First-principles data

HoMg (space group Pm-3m) was studied in DFT (PBEsol), where its PBEsol temperature derivative of pressure at constant volume and 300 K equals 1.95 MPa/K and its magnitude of (∂P/∂T)_V at room temperature from PBEsol equals 1.95 MPa/K.
monoclinic GaKS2 (space group C2/c) was studied in DFT (r2SCAN), where its E_f equals -1.19 eV per atom.
tetragonal Be4ZnS5 (space group I-4) (temperature: 900, bands: hse06, carriers: holes, doping: 19) was studied in strained cells' levels (r²SCAN, without spin-orbit coupling), where its hole deformation potential equals 1.7 eV.
Within DFT (PBEsol), tetragonal ZnPd2Mg (space group P4/mmm) is found to have a room-temperature resistivity of 4.0 micro-ohm cm.
rhombohedral AlIr2Li5Si2 (space group R-3m) was studied in DFT (r2SCAN), where its E_f equals -0.44 eV per atom.
monoclinic ICl (space group P2_1/c) was studied in r²SCAN+rVV10, where its ρ_calc equals 4.04 g/cm^3, its energy above the lowest-energy combination of other phases equals -5 meV atom⁻¹ and its cohesive energy Ec equals 1.63 eV per atom. Measurements on it find a density of 3.66 g/cm³ (β, 273 K).
ZrTeS2 (space group P21/m) was studied in r²SCAN+rVV10, where its frequency of the lowest Γ-point optical mode equals 54 cm⁻¹ and its top of the phonon spectrum at Γ with the LO–TO correction applied equals 365 cm⁻¹.
tetragonal TiZn2O4 (space group P4_122) was studied in DFT (r2SCAN), where its ρ_calc equals 5.34 g/cm^3, its energy above the lowest-energy combination of other phases equals 12 meV atom⁻¹ and its cohesive energy Ec equals 5.07 eV per atom. When TiZn2O4 (spinel, Fd-3m) is measured, the density is 5.33 g/cm³ (X-ray density).
orthorhombic CaLiSi (space group Immm) was studied in DFT (r2SCAN), where its net spin moment equals 0.14 μB/atom.
Within hybrid DFT (HSE06), trigonal La2CaGeCl4 (space group P-3m1) is found to have a calculated direct gap Eg^dir of 0.85 eV.
orthorhombic CdCa2P2 (space group Cmc2_1) was studied in DFT (r2SCAN), where its clamped-ion dielectric permittivity ε(∞) equals 8.32, its frequency of the lowest Γ-point optical mode equals 84 cm⁻¹, its top of the phonon spectrum at Γ with the LO–TO correction applied equals 341 cm⁻¹ and its average frequency of the IR-active modes equals 184 cm⁻¹.
orthorhombic SiSe (space group Cmcm) was studied in r²SCAN+rVV10, where its E_f equals -0.33 eV per atom.
monoclinic ThTe2I2 (space group C2/m) was studied in an independent-particle absorption spectrum (r²SCAN+D4, shifted to HSE06's gap) (remark: by direct transitions alone, 0.54 eV above the indirect gap), where its photon energy at which the absorption coefficient reaches 1 μm⁻¹ equals 2.07 eV.
monoclinic Sr2TlAsTe4 (space group Cm) was studied in r²SCAN+rVV10, where its ρ_calc equals 5.69 g/cm^3, its energy above the lowest-energy combination of other phases equals 48 meV atom⁻¹ and its cohesive energy Ec equals 3.46 eV per atom.
Within DFT (r2SCAN), RbLiHfF6 (space group Pnma) is found to have an E_f of -3.69 eV per atom.
Within r²SCAN+rVV10, cubic TcSc2Lu (space group Fm-3m) is found to have a net spin moment of 0.00 μB/atom.
trigonal GeAs4Te7 (space group P-3m1) was studied in r²SCAN with independent particles and optB86b-vdW's gap, where absorption reaches 1 per μm (remark: by direct transitions alone, 0.16 eV above the indirect gap), where its photon energy at which the absorption coefficient reaches 1 μm⁻¹ equals 0.32 eV.
cubic CsSnBr3 (space group Pm-3m) was studied in the Wannier-Mott model (on r²SCAN's masses and permittivity), where its Wannier-Mott exciton radius equals 116.2 angstrom and its exciton binding energy Eb (Wannier–Mott model) equals 0.009 eV.
Sc2Ir5SiB2 (space group P4/mbm) was studied in DFT (r2SCAN), where its E_f equals -0.93 eV per atom.
o-SiP was studied in r²SCAN, of the electrons alone, at long wavelengths, where its optical birefringence equals 0.536 and its optical refractive index equals 2.911.
Within r²SCAN+rVV10, orthorhombic AuK3S3 (space group Immm) is found to have an E_f of -0.95 eV per atom.
Within vdW-DF-cx, ScI2F (space group Immm) is found to have a ρ_calc of 4.53 g/cm^3 and an energy above the lowest-energy combination of other phases of 23 meV atom⁻¹.
Rb2NaAlCl6 (space group Fm-3m) was studied in r²SCAN+rVV10, where its calculated direct gap Eg^dir equals 5.02 eV.
Within DFT (r2SCAN), monoclinic SrTeO3 (space group P2_1/m) is found to have a calculated electronic band gap of 2.47 eV.